According to DFT-PBE, Nb substituting for Ti in HfTiSi4 [P2/c] (1 in 4) has a near-Fermi-level density of states (DOS, window half-width ≈ 0.4 eV) of 0.292 states/eV per atom.

According to DFT-r2SCAN, a P-on-Te substitution (P_Te) (next to 1 Cu and 3 Ga) in copper gallium telluride [R3m, no. 160] (12.5% P) (remark: doubtful: the average over energy may be far from the value at the Fermi level itself, and can even change the other way) has a near-Fermi-level density of states (DOS, window half-width ≈ 0.4 eV) of 0.175 states/eV per atom.

According to SCAN, intermetallic WAl4 [P1, no. 1] (remark: doubtful) has a near-Fermi-level density of states (DOS, window half-width ≈ 0.4 eV) of 0.267 states/eV per atom.

At the PBE+D3(BJ) level, Li2CuS2 (lithium copper sulfide) [P-4m2, no. 115] (under -1.5% of biaxial strain in the (001) plane (on the ordered crystal's own axes)) shows a near-Fermi-level density of states (DOS, window half-width ≈ 0.4 eV) of 0.482 states/eV per atom.